With r²SCAN, we obtain for an In atom (bonded to 5 O; 2.74 Å from the defect) at an O vacancy (charge +2; the missing O was bonded to 3 In; nearest metals In at 2.3 Å, In at 2.5 Å, In at 2.7 Å, In at 3.2 Å and Ga at 3.5 Å) in InGaZnO4 (amorphous, quench rate = 270 K/ps) (remark: such values missed their lab check, which had only other elements; a learned potential made the glass) a quadrupole coupling C_Q of ¹¹⁵In of -162 MHz and a field-gradient asymmetry η of 0.64.